First-principles data

crystal; space group; system; theory; result
PbAg2ZrTe4; Cmm2; on the lattice of BaAg2ZrTe4; DFT-PBE; "mean distance to the nearest neighbour 2.832 Å; mean distance from the Pb site to its 10 nearest neighbours 3.553 Å"
orthorhombic ordered Ti0.5Hf0.5Si; Pmm2, #25; with the lattice vectors of TiTaSi2; DFT-PBEsol; "mean distance to the nearest neighbour 2.584 Å; mean distance from the Hf site to its 12 nearest neighbours 2.790 Å"